DFT results

According to r2SCAN+U, Ti2VO2(PO4)2 (space group P2_1/c, monoclinic) has an elastic constant (C11) of 242 GPa, an elastic constant (C12) of 80.2 GPa, an elastic constant (C13) of 81.9 GPa, an elastic constant (C22) of 171 GPa, an elastic constant (C23) of 62.9 GPa and an elastic constant (C33) of 167 GPa.

According to r2SCAN, Ca2Co2As2N (space group C2/m) has a formation energy of -0.8 eV per atom.